| formula | symmetry | case | theory | V/N [A^3/atom] |
|---|---|---|---|---|
| trigonal Co6Ga2Mn3Sn | P-3m1, trigonal | -1.2% uniaxial strain along [0001] | DFT-PBEsol | 11.7 |